According to GGA-PBE, a (110)-oriented InLiO surface (P4/mmm) (film thickness 6.2 Å) has a density of states N(E) averaged over approximately E<sub>F</sub> ± 0.2 eV of 0.174 states/eV per atom.
According to DFT-LDA, AgCuAl<sub>2</sub> (P4mm) has a density of states N(E) averaged over approximately E<sub>F</sub> ± 0.2 eV of 0.371 states/eV per atom.
According to revPBE, CoPdSi<sub>2</sub> (P2<sub>1</sub>) has a density of states N(E) averaged over approximately E<sub>F</sub> ± 0.2 eV of 0.423 states/eV per atom.
According to GGA-PBEsol, the (10-10) surface of PtVSi (P63/mmc) (3.6 Å film) has a density of states N(E) averaged over approximately E<sub>F</sub> ± 0.2 eV of 1.093 states/eV per atom and a highest spin magnetic moment among all atomic sites of 0.000 μB.